Computed values

r2SCAN+rVV10 run on VTaCN (space group Imm2) finished: theoretical bandgap energy = 0.00 eV
HSE run on rubidium potassium chloride (RbK2Cl3) (space group P-3m1) finished: theoretical bandgap energy = 6.32 eV
HSE run on B2NAs (space group P-4m2), 5 GPa finished: theoretical bandgap energy = 0.87 eV
r2SCAN50 run on ordered CdS0.75Se0.125Te0.125 (space group R3m), uniaxially strained by +1% along [0001] finished: theoretical bandgap energy = 2.75 eV
HSE run on intermetallic HfPd2 (space group Fddd) finished: theoretical bandgap energy = 0.00 eV
vdW-DF-cx run on Nb2PdS4Se2 (space group C2/m), uniaxially strained by +0.5% along [010] finished: theoretical bandgap energy = 0.00 eV
HISS+SOC run on intermetallic LuScZnIn (space group I4/mmm), ε_biax = +3% in the (110) plane, all other strains zero finished: theoretical bandgap energy = 0.00 eV
HSE run on ordered ZnS0.5Te0.5 (space group I-42d) finished: theoretical bandgap energy = 2.50 eV [experiment: ZnS0.5Te0.5 (alloy): band gap 2.36 eV]
GGA-PBEsol run on gallium oxide (Ga2O3) (space group Pbcn), uniaxial strain ∥ [001]: +2%, transverse dimensions constant finished: theoretical bandgap energy = 2.23 eV [experiment: unstrained Ga2O3 (β, C2/m): band gap 4.6 eV]
HSE run on lithium barium hafnium oxide (Li2BaHfO4) (space group I-42m), lattice parameters set to Li2BaTiO4 values finished: theoretical bandgap energy = 5.60 eV
HSE run on beta-cristobalite silica (space group I-42d) finished: theoretical bandgap energy = 7.60 eV [experiment: SiO2 (phase not stated): band gap 9.0 eV (300 K)]
GGA-PBEsol run on ordered GeS0.2Se0.4Te0.4 (space group R-3m) finished: theoretical bandgap energy = 0.00 eV
HSE run on gold tin antimonide (AuSnSb) (space group P3m1), 1.5 GPa finished: theoretical bandgap energy = 0.00 eV
r²SCAN run on Lu6TeO12 (space group R-3), lattice parameters set to Y6TeO12 values finished: theoretical bandgap energy = 3.15 eV
HSE run on intermetallic ReIr5 (space group Cmmm), biaxially strained by -1.5% in the (001) plane finished: theoretical bandgap energy = 0.00 eV
HSE run on SnSeTe (space group P3m1) finished: theoretical bandgap energy = 0.00 eV
DFT-LDA run on Sc2CS (space group R-3m), lattice parameters set to Sc2NS values finished: theoretical bandgap energy = 0.00 eV
HSE run on ordered AgGa0.5Al0.5Se2 (space group I-4) finished: theoretical bandgap energy = 1.85 eV
TASK run on SnAg2S2Te (space group Imm2) finished: theoretical bandgap energy = 0.76 eV
HSEsol run on beryllium mercury tin arsenide (BeHgSn2As4) (space group I-42m) finished: theoretical bandgap energy = 0.50 eV
HSE12s run on intermetallic Mg2Sc2Au3Zn (space group P-4m2) finished: theoretical bandgap energy = 0.00 eV
HSE run on intermetallic Co2LiSn (space group Fm-3m), lattice parameters set to Co2FeSn values finished: theoretical bandgap energy = 0.00 eV
HSE run on CuLi4NI2 (space group Immm) finished: theoretical bandgap energy = 2.48 eV
HSE run on InP3Sb4 (space group Cm), lattice parameters set to InB3Sb4 values finished: theoretical bandgap energy = 0.00 eV